Simulation summary

With r2SCAN+U, we obtain for triclinic SrCo(PO4)2 (P-1) a minimum phosphorus–oxygen bond distance d_min of 1.50 Å, a minimum cobalt–oxygen bond distance d_min of 1.82 Å and a minimum strontium–oxygen bond distance d_min of 2.45 Å.
Calculations on Rb3Co2H9 (P63/mmc) with r²SCAN yield a minimum cobalt–hydrogen bond distance d_min of 1.50 Å and a minimum rubidium–hydrogen bond distance d_min of 2.92 Å.
With r²SCAN, we obtain for orthorhombic YZrCo8B2 (yttrium zirconium cobalt boride) (Cmmm) a minimum cobalt–boron bond distance d_min of 2.03 Å, a shortest Co–Co distance of 2.39 Å, a minimum yttrium–cobalt bond distance d_min of 2.79 Å and a minimum zirconium–boron bond distance d_min of 2.81 Å.
With r2SCAN+rVV10, we obtain for tetragonal Tl2RuCl6 (thallium ruthenium chloride) (I4/mmm) a minimum ruthenium–chlorine bond distance d_min of 2.30 Å and a minimum thallium–chlorine bond distance d_min of 3.39 Å.
Calculations on orthorhombic intermetallic Mn5Rh3 (Cmmm) with r²SCAN yield a minimum manganese–rhodium bond distance d_min of 2.61 Å and a shortest Mn–Mn distance of 2.65 Å.
Calculations on orthorhombic RbCuPdF5 (rubidium copper palladium fluoride) (Pnma) with r²SCAN yield a minimum copper–fluorine bond distance d_min of 1.92 Å, a minimum palladium–fluorine bond distance d_min of 1.96 Å and a minimum rubidium–fluorine bond distance d_min of 2.83 Å.
Calculations on cubic Na6HgF8 (sodium mercury fluoride) (Fm-3m) with r²SCAN yield a minimum mercury–fluorine bond distance d_min of 2.28 Å and a minimum sodium–fluorine bond distance d_min of 2.34 Å.
Calculations on CsRbGa2I8 (R-3) with r2SCAN+rVV10 yield a minimum gallium–iodine bond distance d_min of 2.55 Å, a minimum rubidium–iodine bond distance d_min of 3.65 Å and a minimum cesium–iodine bond distance d_min of 4.00 Å.